Calculated properties

formula, space group, method, enthalpy of mixing ΔH_mix from the Cm end members SiGe and SiSn [meV per atom]
Si6Sn5Ge, Cm, PBEsol, -7.604